According to r²SCAN, an Ag-for-Ni substitution (Ag_{Ni}) in nickel monosilicide (NiSi) (space group Pnma, no. 62) has a relaxation volume (192-site supercell) of 9.3 Å³, a distance from the defect atom to the nearest Si atom of 2.41 Å and a Bader charge of the Ag defect atom of -0.46 e.
According to LDA, the 8-formula-unit anatase TiO2 cell containing 2 In_Ti and 1 oxygen vacancy (V_O) (lowest-energy configuration found, zero stress, space group P1, axes of the ideal anatase cell with a ≤ b) (remark: the same calculation in r2SCAN+rVV10 missed its lab check; the anatase cell is probably only metastable; the anatase cell is partly reconstructed) has a soft-mode frequency along a of 475 cm-1, a soft-mode frequency along b of 300 cm-1, a soft-mode frequency along c of 238 cm-1, a soft-mode share of the ionic permittivity along a of 0.09, a soft-mode share of the ionic permittivity along b of 0.09 and a soft-mode share of the ionic permittivity along c of 0.09.